{"formula": "alpha-Si3N4", "sg": "P31c", "case": "B on N's site, on the 2a site with 3 Si neighbours at a mean 1.73 Å, with the pure elements as reservoirs", "xc": "rev-vdW-DF2 with HSE06 band edges", "remark": "not checked against measurements", "formation energy ΔEf with the Fermi level at the center of the bandgap [eV]": 3.81, "thermodynamically stable charge state at EF = E_VBM + Eg/2 [e]": 0.00}
{"formula": "InGaZnO4 (amorphous)", "case": "O atom (bonded to 1 In, 1 Ga and 1 Zn; 3.21 Å from the defect) at interstitial H (charge -1; as a hydroxyl; nearest metals Zn at 2.4 Å, Ga at 2.4 Å, Zn at 2.5 Å, In at 2.7 Å and In at 2.8 Å)", "xc": "r2SCAN meta-GGA", "remark": "such values missed their lab check; a learned potential made the glass; metals trap two of the electrons, and in HSE06 such forms are almost never as stable as charge +1", "C_Q (e²qQ/h) of ¹⁷O [MHz]": 3.34, "EFG asymmetry parameter η": 0.76}